Computed values

According to r2SCAN, HfZrS2 (#51) has a formation enthalpy of -1.66 eV atom⁻¹.